Bi7LaSe12 in P21/m was studied in r2SCAN+rVV10, where its magnetic moment per atom equals 0.00 μ_B/atom.

Within r2SCAN, CoFeB8 in P-4m2 is found to have a maximum atomic magnetic moment μ_max of 0.26 μ_B, a saturation magnetic polarisation Js of 0.12 T, a spin polarization ratio at the Fermi energy (absolute value) of 18 % and an energy of the lowest non-ferromagnetic order relative to the ferromagnetic state of 5 meV per magnetic atom.